Simulation summary

Formula, Symmetry, Method, Remark, Highest phonon wavenumber at q = 0 (without LO–TO splitting) [cm^-1]
Co3Ni4Cu, "P2/m, monoclinic", EAM (force field), without LO-TO splitting, 318